Computed values

Within GGA-PBEsol, BaMgO2 (P4/nmm, no. 129) (remark: doubtful: the cell is unstable against strain in DFT) is found to have an elastic constant C11 of 98.90 GPa, an elastic constant C12 of 175.0 GPa, an elastic constant C13 of 42.74 GPa, an elastic constant C33 of 173.6 GPa and an elastic constant C44 of 39.77 GPa.
La2AlTe (P4/mmm, no. 123) was studied in PET-OMat-S (machine-learned potential), where its elastic constant C11 equals 60.83 GPa, its elastic constant C12 equals 66.12 GPa, its elastic constant C13 equals 13.33 GPa, its elastic constant C33 equals 114.5 GPa and its elastic constant C44 equals 9.20 GPa.
Within GGA-PBEsol, Zr6GaSi (P-6m2, no. 187) (remark: doubtful: the cell is unstable against strain in DFT) is found to have an elastic constant C11 of 100.3 GPa, an elastic constant C12 of 166.2 GPa, an elastic constant C13 of 74.89 GPa, an elastic constant C33 of 195.2 GPa and an elastic constant C44 of 50.40 GPa.
K2ScCl5 (P4/mmm) was studied in GGA-PBEsol, where its elastic constant C11 equals 26.28 GPa, its elastic constant C12 equals 2.27 GPa, its elastic constant C13 equals 4.18 GPa, its elastic constant C33 equals 63.01 GPa and its elastic constant C44 equals -2.86 GPa.
Within GGA-PBEsol, In3AlN3Sb (R3m, no. 160) (remark: doubtful: the cell is unstable against strain in DFT) is found to have an elastic constant C11 of 160.3 GPa, an elastic constant C12 of 72.39 GPa, an elastic constant C13 of 34.33 GPa, an elastic constant C33 of 118.2 GPa and an elastic constant C44 of -38.78 GPa.
Within GGA-PBEsol, ordered K0.5Na1.5O (P-4m2, no. 115) is found to have an elastic constant C11 of 67.48 GPa, an elastic constant C12 of 41.60 GPa, an elastic constant C13 of 17.05 GPa, an elastic constant C33 of 92.46 GPa and an elastic constant C44 of -3.33 GPa.
Within MACE-MPA-0 (machine-learned potential), NbAgRu (P6_3/mmc, no. 194) (remark: doubtful: the cell is unstable against strain in DFT) is found to have an elastic constant C11 of 196.9 GPa, an elastic constant C12 of 228.9 GPa, an elastic constant C13 of 80.92 GPa, an elastic constant C33 of 339.1 GPa and an elastic constant C44 of 7.66 GPa.
Au3N (Pm-3m, no. 221) was studied in MACE-MPA-0 (machine-learned potential), where its elastic constant C11 equals 107.9 GPa, its elastic constant C12 equals 50.66 GPa and its elastic constant C44 equals -0.59 GPa.
PdIrGe (P4/nmm, no. 129) was studied in SevenNet-0 (machine-learned potential), where its elastic constant C11 equals 177.5 GPa, its elastic constant C12 equals 148.8 GPa, its elastic constant C13 equals 144.2 GPa, its elastic constant C33 equals 289.1 GPa and its elastic constant C44 equals -26.73 GPa.
Within BEEF-vdW, V3In (Pm-3n, no. 223) (remark: doubtful: the cell is unstable against strain in DFT) is found to have an elastic constant C11 of 181.4 GPa, an elastic constant C12 of 135.8 GPa and an elastic constant C44 of -26.55 GPa.
Rh2NiCu4 (I4/mmm, no. 139) was studied in SevenNet-0 (machine-learned potential) (remark: doubtful: it relaxed to a cell whose proportions differ from the given one's by over 8%), where its elastic constant C11 equals 137.0 GPa, its elastic constant C12 equals 162.9 GPa, its elastic constant C13 equals 143.6 GPa, its elastic constant C33 equals 217.4 GPa and its elastic constant C44 equals 86.76 GPa.
KLiO (F-43m, no. 216) was studied in MACE-MPA-0+D3(BJ) (machine-learned potential) (remark: doubtful: the cell is unstable against strain in DFT), where its elastic constant C11 equals 82.49 GPa, its elastic constant C12 equals 20.73 GPa and its elastic constant C44 equals -69.48 GPa.